Simulation summary

Compound, Space group, System, Functional, Remark, Result
B4 ZnO, -, "Sn-H pair (Sn_Zn–Hᵢ), defect charge of +1", r²SCAN, -, average Bader charge of 3 Zn atoms 3.8 Å from the defect center 1.27 e; QTAIM charge of a single O atom 4.5 Å away from the defect centre -1.27 e
pristine am-InGaZnO₄ surface, -, "surface Zn atom (bonded to 3 O, and to Cl of the adsorbate; 1.7 Å below the adsorbate-free surface's top heavy atom) beside intact adsorbed AlCl3, adsorbed at an areal density of 0.86/nm²", r2SCAN on r2SCAN+rVV10 geometries, "one small patch, and a learned potential made the glass", "ground-state QTAIM charge of Zn 1.25 e; Bader charge on Zn in the core-hole state, including the charge of the hole 1.83 e"
W, "Im3̄m, no. 229", zinc on the tungsten sublattice at the γ_us configuration for (110) slip by 1/2[11̄1], r²SCAN, -, "Bader charge of Zn at the site nearest the fault plane -0.09 e; d_NN(Zn), site closest to fault plane 2.727 Å; Bader charge of Zn far from the fault 0.00 e; Zn nearest-neighbour distance far from the fault plane 2.764 Å; ΔV_rel at a site remote from the fault plane -1.7 Å³"
an extra Zn atom in amorphous Al2O3, -, "charge +2, mean over cells", r²SCAN, a learned potential made the glass, "Bader charge of Zn at the start of migration 1.33 e; total spin moment at the initial state (IS) of the hop 0 μ_B; NN distance of Zn (initial state, IS, of the migration path) 1.91 Å; initial-state strain energy of the glass matrix for migration 2.62 eV"